Computed values

Formula & Space group & Case & Method & Remark & Result \\
\hline
aqueous cleavage of the Sn-O bond of Sn(OH)3-OZn(OH)(H2O)2 (a cluster model of an oxide of In, Ga, Zn or Sn, such as IGZO or ITO) by H2O2 (keeping its O-O bond) & - & 3 further explicit waters, etchant at 1 mol/L, a path on which the metal first binds the new group & ωB97M-V/SMD//B3LYP-D4 & this method missed its lab check; the change with temperature is unreliable; another path, with a much lower barrier, may be taken instead; the metal has fewer neighbors than in many solids, so may react far more easily than its film; the metal may hold too few waters; ωB97M-V's barriers on metals are below measured ones; forms with a further bridge, which can be much lower, were left out & free energy of activation ΔG$_{act}$ (80 °C, max. rise from reactants or any prior minimum) 62.6 kJ/mol; log10(k$_{Eyring}$/s⁻¹) per bond at 80 °C with 1 mol/L etchant 3.6 \\
aqueous-phase ligand exchange equilibrium [Ru(H$_2$O)$_6$]³⁺ + CH$_4$N$_2$O ⇄ [Ru(CH$_4$N$_2$O)(H$_2$O)$_5$]³⁺ + H$_2$O & - & ligand, in any protonation state: urea & r²SCAN-D4/SMD//B3LYP-D4 with 12 explicit outer waters & the same calculation in ωB97M-V/SMD missed its lab check; the method's mean absolute error on like measurements is 1.9 log units & decadic logarithm of the complexation constant at 25 °C 0.9 \\
gaseous H3PO3 & - & name: phosphonic acid & B2GP-PLYP-D3(BJ)//ωB97X-D3(BJ) & - & vertical ionization potential 11.60 eV \\
HCOOH adsorbed on H-terminated Si(110), with one H on each top Si atom & - & coverage 0.80 per nm², intact & HSE06-D3//r²SCAN+rVV10 & not checked against measurements; at best metastable, as a reacted form is lower in r2SCAN+rVV10 & binding energy to the surface (negative if bound) -0.22 eV \\
breaking of the Si–O bond in the SiO$_2$ model compound Si(OH)$_3$-OSiH$_3$ by HF combined with HCl under aqueous conditions & - & 3 further explicit waters, etchant at 1 mol/L, its parts already together, an alternative to the lowest path found, associative path & PBE0-D3(BJ)/SMD//B3LYP-D4 & this method missed its lab check & free energy of activation ΔG$_{act}$ (25 °C, max. rise from reactants or any prior minimum) 63.9 kJ/mol \\
(2×1)-O/Mo(110) with 1/2 ML of O at 3-fold sites & - & reaction aniline → C6H6N* + H* (by C-H scission, on the surface's metal atoms), 1.12 nm² cell & r²SCAN+rVV10 & - & d$_{TS}$(C–H) of the bond cleaved in the reaction 1.58 angstrom; lower limit of the transition-state imaginary frequency 510 cm⁻¹ \\
bare Ru(0001) versus methylated amorphous SiO$_2$ (a model of SiOCH), with 2.8 Si-CH$_3$ and 1.4 OH per nm² & - & initial uptake of (2,4-dimethylpentadienyl)(ethylcyclopentadienyl)ruthenium with no inhibitor, precursor at 10 Pa & transition-state theory on optB88-vdW//r²SCAN+rVV10 (no better than guessing on published processes) & r2SCAN+rVV10 missed its lab check on sticking probabilities; first steps on ideal surfaces, not a film's selectivity; one patch of a glass that a learned potential made; the slab may have a lower form; this approach missed its lab check on selectivity; uptake on Ru(0001) may be too high; uptake on SiOCH may be too low & log10 of the uptake selectivity for Ru(0001) over SiOCH (ratio of rates) at 250 °C 7.7; log10 of the uptake selectivity for Ru(0001) over SiOCH (ratio of rates) at 350 °C 6.8 \\
Fe(PH$_3$)(CO)$_4$(s) & - & molecular crystal, space group Cc, 2 formula units per primitive cell & rev-vdW-DF2 & - & d$_{avg}$(Fe–C) 1.775 angstrom; d$_{avg}$(Fe–P) 2.229 angstrom; min. intermol. C-H dist. 2.69 angstrom; min. intermol. P-O dist. 3.31 angstrom; min. intermol. O-H dist. 2.65 angstrom; min. intermol. Fe-O dist. 3.95 angstrom \\
bare, unpassivated ($\bar{1}$11) surface of the monoclinic polymorph of HfO$_2$ & - & surface O atom (bonded to 2 Hf, and to Si of the adsorbate; 0.1 Å above the adsorbate-free surface's top heavy atom) beside reacted SiF4 (split into F3Si (on Hf and O) and F (on Hf)), coverage 0.76 per nm² & HSE06 ΔSCF on r²SCAN+rVV10 geometries & its lab check passed, but had no case like this; other products may be lower & O 1s core-electron binding energy (CEBE) from the adsorbate-free substrate's vacuum level on a scale anchored to one measured line 537.36 eV; O 1s BE shift from the substrate signal 1.87 eV \\
isolated neutral Ne–Ga diatomic system & - & lowest electronic state found, head-on collision, by centre-of-mass energy & scalar-relativistic r²SCAN & not checked against measurements & classical turning point at 1000 eV 0.4238 angstrom; classical turning point at 3000 eV 0.2781 angstrom \\
CH adsorbate layer on Si-terminated IrSi(011), indexed with b < a < c & - & 1.57 nm² cell & r²SCAN+rVV10//rev-vdW-DF2 & not checked against measurements & adlayer formation energy per adsorbate at 0.6/nm², with gaseous CH$_4$ and H$_2$ as reference states 1.93 eV \\
the aqueous oxidation of the Si-Si bond of SiH-Si under the dimer of a nine-atom cage cut from Si(100) and capped with H (a cluster model of silicon) by peracetic acid & - & 3 further explicit waters, etchant at 1 mol/L, one-step oxidation & PBE0-D3(BJ)/SMD//B3LYP-D4 & this method missed its lab check & free energy of the pre-reaction complex with respect to the isolated reactants at 25 °C 19.8 kJ/mol; Gibbs energy of the transition state relative to the separated reactants (2 Si-O bonds form, Si-Si breaks, O-O breaks and 4 H transfers, 25 °C) 100.0 kJ/mol; Gibbs free energy of the product complex relative to the separated reactants at 25 °C -431.9 kJ/mol \\
low-density a-InGaZnO$_4$ (ρ = 5.24 g/cm³) & - & O atom (neighbours Zn at 1.91 Å (which has 4 O), Zn at 1.97 Å (4 O), In at 2.11 Å (6 O)), defect-free, quenched sample 3 & HSE06 ΔSCF on r²SCAN geometries & not checked against measurements; a learned potential made the glass & O 1s XPS binding energy shift vs. the mean over O atoms in the defect-free film -0.81 eV \\
one Pb atom on free-standing graphene with a Stone-Wales defect & - & - & rev-vdW-DF2 on r²SCAN+rVV10 geometries & the same calculation in r2SCAN+rVV10 missed its lab check & adsorption energy at the most stable site, relative to the isolated atom (positive = bound) 1.22 eV; energy of the transition state for crossing the sheet, with the free atom as zero 7.16 eV; lowest-energy-site energy with respect to an adatom on the pristine monolayer -0.75 eV; energy relative to an adatom on the pristine sheet at the transition state for passing through 7.63 eV \\
gas-phase dissociative electron attachment e⁻ + SnMe(OMe)2 → SnMe(OMe)⁻ + OCH3 & - & - & r²SCAN-D4//ωB97X-D3(BJ) & not checked against measurements & 0 K thermochemical limit for the reaction 1.04 eV \\
N/Ti-terminated TiN(100) with adsorbed CH$_2$NH & - & - & optB88-vdW//rev-vdW-DF2 & the same calculation in rev-vdW-DF2 missed its lab check on binding energies & ΔG$_{ads}$ (harmonic approximation, 200 °C, 10 Pa) 0.12 eV; ΔG$_{ads}$ (harmonic approximation, 300 °C, 10 Pa) 0.36 eV; ΔG$_{ads}$ (harmonic approximation, 400 °C, 10 Pa) 0.59 eV \\
gas-phase reaction Hf(CH2SiMe3)(NMe2)3 → Hf(NMe2)3 + CH2SiMe3 & - & - & r²SCAN-D4//PBE0-D3(BJ) & not checked against measurements & BDE_298 319.6 kJ/mol \\
amorphous Al2O3 with 7.2 OH per nm² & - & reaction O-H* + Hf(OtBu)4 → O-Hf(OtBu)3* + tBuOH (Hf(OtBu)4 = tetrakis(tert-butoxo)hafnium), 2.22 nm² cell, gas at 10 Pa & transition-state theory on optB88-vdW//r²SCAN+rVV10 & r2SCAN+rVV10 missed its lab check on sticking probabilities; an approximate top, which may be no true saddle; includes a surface proton's move; one patch of a glass that a learned potential made; other bonds change too; the slab has a lower form & Arrhenius activation energy of the reaction from the adsorbed state at 250 °C 0.21 eV; log10(k/s⁻¹) from the adsorbed state at 250 °C 10.3 \\
aqueous [Ti(OH)2(H2O)4]⁺ & - & octahedral, doublet & B3LYP-D4/C-PCM with no outer waters & - & Ti–O distance to the hydroxido ligand 1.895 angstrom; shortest Ti–O$_w$ bond distance 2.151 angstrom; Ti–H2O bond length (max) 2.254 angstrom \\
amorphous In$_2$O$_3$ network & - & reaction In-O + H2O → In-OH + H-O of one molecule with one In-O bond, at one 2.23 Å bond picked as typical, with the attacked In bonded to 6 O, and the leaving O to 4 In at angles of 101°, 103° and 114° to the bond & transition-state theory on r²SCAN+rVV10 & not checked against measurements; a learned potential made the glass; other bonds change too; may be several orders of magnitude too high; the search is unsure in glasses with a metal; includes the molecule's move from another atom, where it may react more easily; rough, as the saddle's unstable mode wasn't resolved; no tunnelling or back reaction & log₁₀ k (k in s⁻¹, from the reactant complex, 25 °C) -9.6 \\
isolated neutral Cr–Bi diatomic system & - & lowest electronic state found, spin-unrestricted & scalar-relativistic LDA & unlike r2SCAN's & excess of α over β electrons at an interatomic distance of 0.3 Å 1; excess of α over β electrons at an interatomic distance of 1.2 Å 1; excess of α over β electrons at an interatomic distance of 1.3 Å 1; excess of α over β electrons at an interatomic distance of 1.4 Å 3; excess of α over β electrons at an interatomic distance of 1.5 Å 3; excess of α over β electrons at an interatomic distance of 1.6 Å 3 \\
Ag(111) (clean surface) & - & ordered monolayer of the thiol C4H10S (R-SH → RS* + ½ H2, R = butyl), 4.63 molecules per nm², 1 per cell & rev-vdW-DF2 & this kind of calculation missed its lab check; without the metal adatoms that real thiolates bind; such changes were mostly too negative & change in work function after coating (Δφ) -0.56 eV \\
Ga$_8$Cu$_3$Lu$_3$ & Immm & r2SCAN structure, axes a < b < c & PBEsol + Boltzmann transport with a constant mean free path & not checked against measurements & relative resistivity change in a transverse magnetic field (orbital effect, averaged over three axes, B times mean free path of 100 T nm) 3.8 %; relative resistivity change in a transverse magnetic field (orbital effect, averaged over three axes, B times mean free path of 1000 T nm) 77 %; orbital magnetoresistance with field parallel to current (average of three axes, B times mean free path = 100 T nm) 1.5 %; orbital magnetoresistance with field parallel to current (average of three axes, B times mean free path = 1000 T nm) 25 % \\
amorphous In-Ga-O with In:Ga = 1:5 & - & O atom (neighbours Ga at 1.84 Å (which has 4 O), Ga at 1.86 Å (4 O), In at 2.39 Å (4 O); 4.26 Å from the defect) at an O vacancy holding one H (charge 0; as H on metal; the missing O was bonded to 3 Ga; nearest metals Ga at 1.8 Å, Ga at 1.8 Å, Ga at 2.4 Å, Ga at 3.4 Å and Ga at 3.5 Å) & r2SCAN & a learned potential made the glass; this form is never the stable one in HSE06 & s-projected atomic spin population (PAW sphere) 0.010 electrons; n$_p$↑ − n$_p$↓ within the atomic PAW sphere 0.050 electrons \\